When the (310) surface of Co2Be (I4/mcm) is calculated with PBEsol, the surface energy σ is 2.97 J/m2. When TcTaLaO$_6$ (F$\bar{4}$3m, #216) is calculated with r2SCAN, the enthalpy of formation is -2.79 eV atom⁻¹.